DFT results

When the reaction Mo(PhEt)2 → C16H19Mo* + H* (by C-H scission, on the surface's metal atoms; Mo(PhEt)2 = bis(ethylbenzene)molybdenum) at a full inhibitor layer of pyridine (bound by pyridine → C5H4N* + ½ H2; 4.5 per nm²), less one molecule per cell, on bare TiN(100) (1.78 nm² cell) is calculated with r2SCAN+rVV10 (remark: not checked against measurements; a structure isn't fully relaxed; other bonds change too), the reaction energy from the separated reactants to the adsorbed products is -0.03 eV. When an extra Sc atom in hydrogenated amorphous silicon carbonitride (SiCN:H) with 39% H (Fermi level at mid-gap) is calculated with r2SCAN+rVV10 on r2SCAN geometries (remark: not checked against measurements; the glass is a bond-switching model), the lowest-energy charge state is 1 e. When a Zn substitutional on Zr in monoclinic ZrO₂ (direction-averaged, q = -2, n_def = 1e20 cm⁻³, carrier-phonon scattering not included) is calculated with PBEsol (partly with r2SCAN force constants) + T-matrix and Boltzmann transport (remark: the same calculation in r2SCAN missed its lab check on dopants that give free carriers; the defect's scattering is probably a little low; the host's anharmonic force constants fit less well than usual), the κph at T = 200 K is 11.9 W/(m·K), the κph at T = 400 K is 6.64 W/(m·K) and the κph at T = 600 K is 4.82 W/(m·K). When the aqueous-phase scission of the Si-C linkage by HF₂⁻ in the Si(OH)F₂-CH₃ cluster representing an organosilicate low-κ dielectric (plus 3 explicit H2O, etchant conc. 1 M, proceeding associatively) is calculated with PBE0-D3(BJ)/SMD//B3LYP-D4 (remark: this method missed its lab check), the Gibbs free energy of the reactant complex relative to the separated reactants at 25 °C is 17.1 kJ mol⁻¹, the first transition-state free energy referenced to the reactants at infinite separation (silicon–fluorine bond formation, 25 °C) is 37.3 kJ mol⁻¹, the Gibbs energy change from the separated reactants to the first intermediate (adduct) at 25 °C is 20.9 kJ mol⁻¹, the relative Gibbs energy of TS2 (Si-F formation and H transfer, 25 °C, separated reactants = 0) is 81.4 kJ mol⁻¹, the Gibbs free energy of the second intermediate (adduct) relative to the separated reactants at 25 °C is 77.7 kJ mol⁻¹ and the ΔG‡ of TS3 (step with 3 H transfers) with respect to the separated reactants at 25 °C is 83.1 kJ mol⁻¹. We ran optB88-vdW//rev-vdW-DF2 on adsorbed AlF₃ on Mo(111) (remark: the same calculation in rev-vdW-DF2 missed its lab check) and found that its adsorption energy E_ads (negative = bound) is -3.20 eV and its formation energy E_f with respect to solid aluminum and gaseous HF and H₂ is -7.27 eV. When an O atom (bonded to 3 In; to 4 In without the defect; 2.72 Å from the defect) at an O vacancy (charge +2; the missing O was bonded to 3 In and 1 Zn; nearest metals In at 2.3 Å, In at 2.7 Å, Zn at 2.7 Å, In at 2.8 Å and In at 3.4 Å) in amorphous In-Ga-Zn oxide (In:Ga:Zn = 5:1:3) is calculated with LAK on r2SCAN geometries (remark: such values missed their lab check; a learned potential made the glass; includes a lasting rearrangement of the glass), the nuclear quadrupole coupling constant C_Q of ¹⁷O is 3.89 MHz. We ran rev-vdW-DF2 on the reaction CHCCHCC* → CCCHCC* + H* on Al/Co-terminated CoAl(110) and found that its TS C···H distance (bond cleavage) is 1.60 Å, its abs(ν_imag) at the TS, rigid slab is 778 1/cm, its transition-state net Bader charge of the adsorbate is -2.31 e and its ZPE correction to Ea,fwd is -0.15 eV. We ran HSE06 (partly with r2SCAN force constants) + T-matrix and Boltzmann transport on Sb on Al's site in zinc-blende AlAs (F-43m) (charge +2, no free-carrier scattering, 1e20 defects/cm³) (remark: the same calculation in r2SCAN missed its lab check on dopants that give free carriers; from a small supercell, whose images affect the defect strongly) and found that its mean inverse phonon lifetime at 0.5 THz from the defect mass difference alone is 0.027 ns⁻¹, its mean inverse phonon lifetime at 1 THz from the defect mass difference alone is 0.59 ns⁻¹, its mean inverse phonon lifetime at 1.5 THz from the defect mass difference alone is 5.7 ns⁻¹, its mean inverse phonon lifetime at 2 THz from the defect mass difference alone is 60 ns⁻¹, its mean inverse phonon lifetime at 3 THz from the defect mass difference alone is 43 ns⁻¹ and its mean inverse phonon lifetime at 4 THz from the defect mass difference alone is 31 ns⁻¹. When gaseous Ir(MeCp)(cod) (cod: 1,5-cyclooctadiene) is calculated with ωB97M-V//PBE0-D3(BJ), the ground-state 2S+1 is 1. We ran optB88-vdW//rev-vdW-DF2 on the reaction N2H4* → NH2NH* + H* on Ru(0001) precovered with 11.8 O per nm² (1.02 nm² cell) (remark: the same calculation in rev-vdW-DF2 missed its lab check on clean surfaces' barriers) and found that its activation energy from the adsorbed reactant is 1.58 eV, its reverse barrier referenced to the products adsorbed separately is 1.35 eV and its ΔΔE_TS (covered − clean, each vs. gas phase) is 0.87 eV. We ran CCSD(T)-corrected RPA+rSE//r2SCAN+rVV10 on H₂S adsorbed on F-terminated Si(100)-(2×1) with one F per dimer atom (intact molecule, surface coverage 0.85 nm^-2) (remark: not checked against measurements) and found that its adsorption energy (negative if bound) is -0.27 eV. We ran transition-state theory on r2SCAN+rVV10 on (cyclopentadienyl)tris(dimethylamido)hafnium adsorbed on a full inhibitor layer of HCOOH (bound by HCOOH → CHO2* + ½ H2; 6.7 per nm²) on pristine Cu(111) (lateral cell area: 1.48 nm²) (remark: not checked against measurements; with estimated vibrations) and found that its Arrhenius activation energy of molecular desorption at 250 °C is 0.83 eV, its log10(A_des / s⁻¹) for molecular desorption at 250 °C is 19.1, its decadic logarithm of the molecular desorption rate constant in s⁻¹ at 150 °C is 9.2, its decadic logarithm of the molecular desorption rate constant in s⁻¹ at 250 °C is 11.1 and its decadic logarithm of the molecular desorption rate constant in s⁻¹ at 350 °C is 12.4.